At the r²SCAN+rVV10 on rescaled r²SCAN geometries level, P hopping between interstitial positions in AlN2Ti (I4_1/amd, no. 141) (at rest P takes a site of N and pushes that atom out) (remark: not checked against measurements; the small cell strains the interstitial, raising its energy; the small cell strains the saddle, raising its energy) shows a diffusion barrier in the (001) plane without zero-point correction of 2.13 eV and an activation energy for migration in the (001) plane including r2SCAN zero-point energy of 2.11 eV.